Calculated properties

| Crystal | Symmetry | Functional | Result |
|---|---|---|---|
| C22H27CoO6Ti | P1 | r2SCAN+rVV10 | electron effective mass along a direction 9° from [100] 28 m_e |
| rhombohedral HgMnCl4 | R-3m, No. 166 | r2SCAN+U+rVV10 | me* in the ab plane 0.54 m_e; electron m* (∥ c) 1.1 m_e |
| hexagonal RbAuF2 | P63/mmc, No. 194 | DFT-r2SCAN | me* in the ab plane 1.7 m_e; electron m* (∥ c) 0.70 m_e |
| monoclinic BiZnF5 | C2/c, No. 15 | DFT-r2SCAN | electron m* (∥ b) 0.67 m_e; CB effective mass me* at 2° from the a* direction 0.76 m_e; conduction-band effective mass at 2° from the c axis 0.88 m_e |
| orthorhombic Bi2PdO5 | Pnma, No. 62 | DFT-r2SCAN | electron m* (∥ b) 0.16 m_e; electron m* (∥ c) 11 m_e; electron m* (∥ a) 12 m_e |
| Mn2O3F | Imma | r2SCAN+U | electron m* (∥ b) 0.40 m_e; electron m* (∥ c) 0.74 m_e; electron m* (∥ a) 0.95 m_e |
| monoclinic Rb3Bi2ScSe6 | C2/m, No. 12 | r2SCAN+rVV10 | electron m* (∥ a) 0.33 m_e; electron m* (∥ b) 0.36 m_e; conduction-band effective mass normal to the (001) plane 7.5 m_e |
| melanothallite (Cu2OCl2) | - | DFT-r2SCAN | electron m* (∥ a) 8.4 m_e; electron m* (∥ b) 10 m_e; electron m* (∥ c) 28 m_e |
| orthorhombic AgNbO(SeO3)2 | Cmcm, No. 63 | r2SCAN+rVV10 | electron m* (∥ c) 0.64 m_e; electron m* (∥ b) 5.7 m_e; electron m* (∥ a) 7.8 m_e |
| monoclinic Mn3Cr3Sn2O16 | Cm, No. 8 | r2SCAN+U | electron m* (∥ b) 8.0 m_e; CB effective mass me* at 2° from the a* direction 13 m_e |
| monoclinic K2NHS2O6 (dipotassium imidodisulfate) | C2/c, No. 15 | DFT-r2SCAN | me* at 21° from [101] 0.54 m_e; electron m* (∥ b) 0.57 m_e; me* at 9° from [10−1] 0.58 m_e |
| triclinic Cu2NiTaO6 | P1, No. 1 | r2SCAN+U | electron m* (∥ c) 2.1 m_e; CB effective mass me* at 13° from the a* direction 22 m_e; me* at 21° from the (010) plane normal 30 m_e |
| orthorhombic Cs2CoS2 | Ibam, No. 72 | r2SCAN+rVV10 | electron m* (∥ c) 1.9 m_e; electron m* (∥ b) 14 m_e; electron m* (∥ a) 14 m_e |
| monoclinic Cs4AgI2Cl | P2/m, No. 10 | r2SCAN+rVV10 | me* at 3° from [101] 0.50 m_e; electron m* (∥ b) 0.55 m_e; me* at 3° from [10−1] 3.5 m_e |
| Li2Cr3WO8 | Cc | r2SCAN+U | CB effective mass me* at 20° from the a* direction 7.1 m_e; me* at 11° from [10−1] 11 m_e; electron m* (∥ b) 18 m_e |
| β-cadmium metaphosphate | - | DFT-r2SCAN | electron m* (∥ c) 0.50 m_e; electron m* (∥ a) 0.55 m_e; electron m* (∥ b) 0.58 m_e |
| orthorhombic NH4LiBeF4 | Pna21, No. 33 | DFT-r2SCAN | electron m* (∥ c) 0.64 m_e; electron m* (∥ b) 0.65 m_e; electron m* (∥ a) 0.68 m_e |
| Zn2PI | I-42d | r2SCAN+rVV10 | me* in the ab plane 0.18 m_e; electron m* (∥ c) 0.22 m_e |
| tetragonal CsRbGeCl4 | I4mm, No. 107 | r2SCAN+rVV10 | me* in the ab plane 0.23 m_e; electron m* (∥ c) 9.5 m_e |
| NaLiGeF6 | P312 | DFT-r2SCAN | me* in the ab plane 0.71 m_e; electron m* (∥ c) 0.72 m_e |
| rhombohedral Rb3CuSe2 | R-3c, No. 167 | r2SCAN+rVV10 | me* in the ab plane 0.44 m_e; electron m* (∥ c) 0.31 m_e |
| orthorhombic Ag4Bi2O5 | Pnna, No. 52 | DFT-r2SCAN | electron m* (∥ b) 0.78 m_e; electron m* (∥ c) 2.0 m_e; electron m* (∥ a) 2.2 m_e |
| monoclinic K2InPuBr6 | P21/c, No. 14 | r2SCAN+rVV10 | electron m* (∥ b) 10 m_e; electron effective mass along a direction 2° from [100] 10 m_e |
| triclinic CH8N4O4S | P-1, No. 2 | r2SCAN+rVV10 | me* at 9° from [101] 6.3 m_e; me* at 6° from [10−1] 10 m_e; electron effective mass perpendicular to the ac plane 34 m_e |